DFT results

Task: estimate the r2SCAN+rVV10 result for CoNi7 (space group Cmmm).
Answer: electronic DOS in a window of about ±0.4 eV centered on the Fermi energy 1.166 states/eV per atom

Task: estimate the vdW-DF2 result for LiAu (space group P4/nmm) (superlattice, 4/4 stacking).
Answer: electronic DOS in a window of about ±0.4 eV centered on the Fermi energy 0.338 states/eV per atom

Q: What does AM05 give for HfTaNbC3 (space group P4mm)?
A: The electronic DOS in a window of about ±0.4 eV centered on the Fermi energy is 0.301 states/eV per atom.

Q: What does WC give for LaNi (space group P21/m)?
A: The electronic DOS in a window of about ±0.4 eV centered on the Fermi energy is 0.870 states/eV per atom.

Task: estimate the vdW-DF3-opt2 result for VCu3 (space group P4/mmm).
Answer: electronic DOS in a window of about ±0.4 eV centered on the Fermi energy 0.693 states/eV per atom

Task: estimate the r2SCAN meta-GGA result for TaNbNi (space group P4/nmm).
Answer: electronic DOS in a window of about ±0.4 eV centered on the Fermi energy 0.826 states/eV per atom

Task: estimate the WC result for Y3SnC (space group Pm-3m).
Answer: electronic DOS in a window of about ±0.4 eV centered on the Fermi energy 0.412 states/eV per atom

Q: What does r2SCAN meta-GGA give for Sc2TiIn3 (space group P4/mmm) (remark: doubtful: two programs disagree under PBEsol)?
A: The electronic DOS in a window of about ±0.4 eV centered on the Fermi energy is 0.562 states/eV per atom and the maximum site-projected spin moment is 1.089 μ_B.

Q: What does vdW-DF-C09 give for SrCu2O3 (space group Cmmm)?
A: The electronic DOS in a window of about ±0.4 eV centered on the Fermi energy is 0.314 states/eV per atom.

Q: What does rev-vdW-DF2 give for B6C (space group R-3m)?
A: The electronic DOS in a window of about ±0.4 eV centered on the Fermi energy is 0.152 states/eV per atom.

Task: estimate the optB88-vdW result for ordered Ta2.5Nb0.5Si2 (space group P4/m).
Answer: electronic DOS in a window of about ±0.4 eV centered on the Fermi energy 0.547 states/eV per atom and ΔH_mix relative to Nb3Si2 (P4/mbm) and Ta3Si2 (P4/mbm) 7.280 meV atom⁻¹

Q: What does HSE06 hybrid DFT give for La5YAu4In2 (space group I4mm) (remark: doubtful: the average over energy may be far from the value at the Fermi level itself, and can even change the other way)?
A: The electronic DOS in a window of about ±0.4 eV centered on the Fermi energy is 0.652 states/eV per atom.

Task: estimate the WC result for antiperovskite Ni3ZnC.
Answer: electronic DOS in a window of about ±0.4 eV centered on the Fermi energy 0.708 states/eV per atom

Task: estimate the DFT-LDA result for Sn2S3Te (space group Pmn21).
Answer: electronic DOS in a window of about ±0.4 eV centered on the Fermi energy 0.153 states/eV per atom

Task: estimate the r2SCAN meta-GGA result for CaYIr2Rh2 (space group Imm2).
Answer: electronic DOS in a window of about ±0.4 eV centered on the Fermi energy 0.729 states/eV per atom, ω_max(Γ) of the simulation cell 244.8 cm⁻¹ and ΔH_mix relative to CaYIr4 (F-43m) and CaYRh4 (F-43m) -9.837 meV atom⁻¹

Q: What does DFT (PBEsol) give for CrPt2Pd (space group P4/mmm)?
A: The electronic DOS in a window of about ±0.4 eV centered on the Fermi energy is 1.125 states/eV per atom, the spin polarization near EF is 56.79 %, the ω_max(Γ) of the simulation cell is 246.4 cm⁻¹ and the maximum site-projected spin moment is 2.682 μ_B.

Q: What does AM05 give for Pt10SnGe (space group P-1)?
A: The electronic DOS in a window of about ±0.4 eV centered on the Fermi energy is 0.825 states/eV per atom.

Q: What does r2SCAN+rVV10 give for FeCu2Pt (space group P4/mmm)?
A: The electronic DOS in a window of about ±0.4 eV centered on the Fermi energy is 0.561 states/eV per atom, the spin polarization near EF is -63.80 % and the maximum site-projected spin moment is 3.252 μ_B.

Q: What does HSE06 hybrid DFT give for ordered Mg0.5Cd0.5Sc4Zr (space group I4/mmm) ((110) plane strained biaxially by -0.8%)?
A: The electronic DOS in a window of about ±0.4 eV centered on the Fermi energy is 1.026 states/eV per atom, the total energy per atom referenced to zero strain is 1.289 meV atom⁻¹ and the mean in-plane stress σ∥ (positive = tensile) is -1.113 GPa.

Q: What does optB88-vdW give for Ba2CaSr3F6 (space group C2/m)?
A: The electronic DOS in a window of about ±0.4 eV centered on the Fermi energy is 0.434 states/eV per atom.

Task: estimate the DFT (PBEsol) result for ordered Ba0.5Sr0.5Au2AgZn2 (space group C2/m).
Answer: electronic DOS in a window of about ±0.4 eV centered on the Fermi energy 0.358 states/eV per atom, G_VRH 26.10 GPa, VRH-averaged elastic modulus E 69.76 GPa, ω_max(Γ) of the simulation cell 183.4 cm⁻¹, ΔH_mix relative to SrAu2AgZn2 (P-3m1) and BaAu2AgZn2 (P-3m1) 3.848 meV atom⁻¹ and isotropic Poisson ratio (VRH) 0.336

Task: estimate the r2SCAN meta-GGA result for MoMn2Pt (space group C2/m) (remark: doubtful).
Answer: electronic DOS in a window of about ±0.4 eV centered on the Fermi energy 0.662 states/eV per atom, spin polarization near EF -36.35 % and maximum site-projected spin moment 2.843 μ_B

Q: What does DFT (PBEsol) give for Al4AsS3 (space group I4/mmm)?
A: The electronic DOS in a window of about ±0.4 eV centered on the Fermi energy is 0.315 states/eV per atom, the G_VRH is 37.31 GPa, the VRH-averaged elastic modulus E is 97.72 GPa, the c11 is 165.9 GPa, the c12 is 44.07 GPa and the c13 is 45.82 GPa.

Task: estimate the r2SCAN meta-GGA result for Au4In7Pd (space group P-43m).
Answer: electronic DOS in a window of about ±0.4 eV centered on the Fermi energy 0.394 states/eV per atom